First-principles data

Crystal  Space group  Case  Theory  Remark  Result
ordered W0.5Mo0.5S2  -  nanosheet  Stillinger-Weber (force field)  without LO-TO splitting  highest phonon wavenumber at q = 0 (without LO–TO splitting) 498 cm^-1
Zn2SSe  R3m  -  PBE+D3(BJ)  -  calculated minimum vertical band gap 1.419 eV
MgSnN2 (magnesium tin nitride)  P3m1, trigonal  at a pressure of 8 GPa  GGA-PBEsol  -  relative volume change -5.593 %
LaYC2I2  Cm, monoclinic  -  PBE+D3(BJ)  -  calculated band gap E_g 0.0 eV
IrPdSi2  Pmn21, orthorhombic  -  WC  doubtful: it includes the strain energy of another functional's geometry  enthalpy of formation -0.7 eV/atom
Bi2Se3 (bismuth triselenide)  -  nanosheet  GGA-PBEsol  -  average nearest-neighbor distance 2.887 Å; vertical height h between the lowest and highest atoms 6.979 Å; cell parameter a 4.113 Å; mean distance between the Se site and its first-shell neighbors 2.950 Å
CaMgAsBr  Pmm2, orthorhombic  -  AM05  doubtful  harmonic average of the effective mass of holes over crystal directions 1.842 m0
alpha-cristobalite silicon dioxide  P41212, tetragonal  -  GGA-PBEsol  -  lowest Γ-point phonon frequency excluding acoustic modes (imaginary reported as negative) 37.10 cm^-1
Mn6GaSn  P-6m2, hexagonal  -  GGA-PBEsol  -  net magnetic moment μ 1.0 μB per atom
Hf2SnSiO8  Cmm2  -  GGA-PBE  -  lowest Γ-point phonon frequency excluding acoustic modes (imaginary reported as negative) 83.28 cm^-1; orientationally averaged electronic relative permittivity ε_r,∞ 4.490; directionally averaged long-wavelength refractive index 2.119
CaCd2P2  P-3m1, trigonal  under uniaxial strain of +0.8% in the [11-20] direction  GGA-PBEsol  doubtful  orientationally averaged electronic relative permittivity ε_r,∞ 12.22; directionally averaged long-wavelength refractive index 3.496
ZrTiSe4  -  sheet  PBE+SOC  -  E_vac − E_F 5.3 eV
AlPN2  R3m, rhombohedral  -  GGA-PBEsol  doubtful: the gap is so narrow that the bands may be inverted  m_e* 0.46 m0
ZrSnTe4  P-3m1, trigonal  under biaxial strain of +1% in the (0001) plane  r²SCAN+D3(BJ)  -  density of states within about 0.2 eV of the Fermi energy 0.235 states/eV per atom; ΔE vs. the undeformed cell 1.527 meV per atom; average of the two in-plane principal stresses (tension taken as positive) 0.797 GPa
ordered Ta0.5Nb0.5Co3  P-6m2, hexagonal  -  GGA-PBEsol  -  atomic volume 12 Å^3/atom
IrRhAl2  P4/mmm, tetragonal  -  r²SCAN  -  density of states within about 0.2 eV of the Fermi energy 0.271 states/eV per atom; average band velocity magnitude at E_F 4.644 10⁵ m/s